{"compound": "ScVFe4", "space_group": "F-43m", "method": "r²SCAN", "remark": "doubtful", "density of states within about 0.4 eV of the Fermi energy [states/eV per atom]": 0.740, "spin polarization around the Fermi energy [%]": -39.05, "maximum site-projected spin moment [μB]": 2.657}